DFT results

[r²SCAN] O substituting for N in a stack of amorphous Ta2O5 sandwiched between TiN(001) electrodes, interface 1, electrode-side interfacial plane, coordination 1 Ta + 5 Ti, 8.6×10^13 cm^-2 (remark: one site in one model): O–Ta bond length, the shortest bond of the O atom = 2.15 Å, charge state of the O atom by Bader charge partitioning = -1.44 e
[r²SCAN] O at C's lattice site in an m-HfO2(001) stack between TaC(001) electrodes, in the electrode, 4.4 Å from interface 1, coordinated by 6 Ta, 7.5×10¹³ cm⁻² (remark: one site in one model): O–Ta bond length, the shortest bond of the O atom = 2.31 Å, charge state of the O atom by Bader charge partitioning = -1.45 e
[r²SCAN] O on N's site in a stack of amorphous SiO2 between TaN(001) electrodes with 4.0 more O per nm², in the electrode's outer plane at interface 1, at a site bonded to 5 Ta, 8.0×10¹³ per cm² (remark: one site in one model): O–Ta bond length, the shortest bond of the O atom = 2.18 Å, charge state of the O atom by Bader charge partitioning = -1.40 e
[r²SCAN] O replacing N in the TaN(001) / a-HfO2 / TaN(001) stack with 4.8 O atoms per nm² in excess, in the electrode, 4.4 Å from interface 1, coordinated by 6 Ta, 8.0×10¹³ cm⁻² (remark: one site in one model): O–Ta bond length, the shortest bond of the O atom = 2.33 Å, charge state of the O atom by Bader charge partitioning = -1.43 e
[r²SCAN] interstitial O in a stack of amorphous Al2O3 between TaN(001) electrodes, 2.9 Å inside the electrode from interface 1, 8.0×10¹³ per cm² (remark: one site in one model; the defect moves or rebonds away from this site): O–Ta bond length, the shortest bond of the O atom = 2 Å, charge state of the O atom by Bader charge partitioning = -1.34 e